Simulation summary

r²SCAN on HSE06 geometries predicts that interstitial Si in diamond cubic Si (Fd-3m) (charge +1, spin 1/2, about C3v symmetry, nucleus: Si with 4 Si at 2.35 to 2.37 Å, 4.49 Å from the atom with the most spin, mean of 3 alike) (remark: this charge is never the stable one) has an integrated spin magnetization in the atom's Voronoi volume of 0.026 electrons.